Computed values

Calculations on Ge3N4 [I-43d] with GW (G0W0@r2SCAN) yield a calculated smallest direct gap of 3.688 eV. With DFT-HSE06, we obtain for ordered BaS<sub>0.25</sub>Se<sub>0.75</sub> [P4/mmm, no. 123] a calculated smallest direct gap of 2.825 eV. With DFT-HSE06, we obtain for ordered Ga<sub>0.5</sub>Al<sub>0.5</sub>Sb [R3m, no. 160] (at a pressure of 1 GPa) a calculated smallest direct gap of 1.063 eV. With DFT (LDA), we obtain for Ca<sub>4</sub>LiB<sub>3</sub>N<sub>6</sub> [Im-3m, no. 229] (in the unit cell of LiSr<sub>4</sub>B<sub>3</sub>N<sub>6</sub>) a calculated smallest direct gap of 2.546 eV. Calculations on KNbO3 [Amm2] (+3.38% shear strain between [001] and [100]) with GW (G0W0@r2SCAN) yield a calculated smallest direct gap of 4.581 eV. Calculations on PbBaF<sub>2</sub>Br<sub>2</sub> [P4mm, no. 99] with DFT-PBEsol yield a calculated smallest direct gap of 3.333 eV. With DFT-r2SCAN, we obtain for BaSrSn2S4 [P2/m] (on the lattice of BaSrSn2Se4) a calculated smallest direct gap of 1.588 eV. With revPBE0+SOC, we obtain for YScN<sub>2</sub> [Pmmn, no. 59] a calculated smallest direct gap of 1.712 eV. Calculations on KSeO2Cl [P21/m] with DFT-r2SCAN yield a calculated smallest direct gap of 2.256 eV. With r2SCAN+D3(BJ)-ATM, we obtain for CaTiF6 [Fm-3m] (+2% uniaxial strain along [110]) a calculated smallest direct gap of 5.384 eV. Calculations on Ta<sub>2</sub>LuYO<sub>8</sub> [C2, no. 5] with LMBJ yield a calculated smallest direct gap of 5.642 eV. Calculations on RbCd4P2As [R-3m] (+1.5% biaxial strain in the (0001) plane) with DFT-HSE06 yield a calculated smallest direct gap of 0.465 eV. Calculations on MgCd4Se2Te3 [R3m] (at 2 GPa) with B3PW91 yield a calculated smallest direct gap of 1.641 eV. Calculations on Ca4N2BrI [R-3m] with r2SCANh yield a calculated smallest direct gap of 3.501 eV. Calculations on VSrNO<sub>2</sub> [Ima2, no. 46] (in the unit cell of SrNbNO<sub>2</sub>) with GW (G0W0@r2SCAN) yield a calculated smallest direct gap of 3.018 eV. With r2SCAN+D3(BJ)-ATM, we obtain for Zn<sub>5</sub>MgS<sub>4</sub>Se<sub>2</sub> [P3m1, no. 156] ((0001) biaxial strain, ε = -1%) a calculated smallest direct gap of 2.204 eV. Calculations on Na4BaAs2 [R-3m] with GW (G0W0@PBEsol) yield a calculated smallest direct gap of 1.226 eV. Calculations on ordered Si<sub>0.125</sub>Ge<sub>0.875</sub> [P-4m2, no. 115] (at a pressure of 8 GPa) with DD-RSH-CAM yield a calculated smallest direct gap of 0.896 eV. Calculations on ZnSrAsF [P4/nmm, no. 129] with DFT-HSE06 yield a calculated smallest direct gap of 1.521 eV. Calculations on ordered In<sub>0.25</sub>Al<sub>0.75</sub>N [Pmm2, no. 25] with r2SCAN+D3(BJ)-ATM yield a calculated smallest direct gap of 2.556 eV. With DFT-HSE06, we obtain for Ga3PAs2 [P63mc] a calculated smallest direct gap of 1.593 eV. With GW (G0W0@r2SCAN), we obtain for Hg<sub>2</sub>CdMgSe<sub>4</sub> [I-42m, no. 121] (+1.6% [100] uniaxial strain, lateral dimensions fixed) a calculated smallest direct gap of 1.027 eV. Calculations on Cu<sub>2</sub>MgGeSe<sub>3</sub>Te [Cm, no. 8] with HSEsol+SOC yield a calculated smallest direct gap of 1.063 eV and a hole mass (harmonic mean over directions) of 0.254 m_e. With SCAN, we obtain for AlInPAs [P-4m2, no. 115] a calculated smallest direct gap of 1.351 eV.